First-principles data

At the r2SCAN meta-GGA level, wurtzite AlN with Zn on 12.5% of the cation sites and compensating vacancies on 4.17% of the N sites (unstressed, one Al42Zn6N46 SQS, uniform polarity inversion across the flat-layer hexagonal state) (remark: the same calculation in r2SCAN+rVV10 missed its lab check; real films switch at far lower fields) shows an intrinsic coercive field from max. dE/dP along the path, forward switching of 30.9 MV/cm and an intrinsic switching field from the maximum slope of the energy path, backward of 29.6 MV/cm.
According to r²SCAN+rVV10, wurtzite Ga0.75Sc0.25N with In on 2.08% of the cation sites (stress-free, one quasi-random Ga35Sc12InN48 cell, uniform polarization reversal through the layered hexagonal structure) (remark: this method missed its lab check; real films switch at far lower fields) has an intrinsic coercive field from max. dE/dP along the path, forward switching of 25.4 MV/cm and an intrinsic switching field from the maximum slope of the energy path, backward of 25.0 MV/cm.
At the DFT (PBEsol) level, Al-doped polar orthorhombic HfO2 (Pca2₁) with Al on 12.5% of cation sites and charge-compensating vacancies on 3.12% of O sites (fully relaxed, one Hf28Al4O62 SQS, uniform shift-across (SA) switching path through Pbcm, O passing through the cation planes) (remark: the same calculation in r2SCAN+rVV10 missed its lab check; a more distorted form of the stress-free polar phase is lower; real films switch at far lower fields) shows an intrinsic coercive field from max. dE/dP along the path, forward switching of 18.8 MV/cm and an intrinsic switching field from the maximum slope of the energy path, backward of 17.2 MV/cm.
According to DFT-LDA, polar orthorhombic Hf0.5Zr0.5O2 (space group 29) with a cation-site Ce fraction of 6.25% ((111) film, 0% biaxial strain, Hf15Zr15Ce2O64 SQS cell, homogeneous polarization switching with polar and spacer layers interchanged) (remark: the same calculation in r2SCAN+rVV10 missed its lab check; real films switch at far lower fields) has an intrinsic coercive field from max. dE/dP along the path, forward switching of 12.0 MV/cm and an intrinsic switching field from the maximum slope of the energy path, backward of 11.9 MV/cm.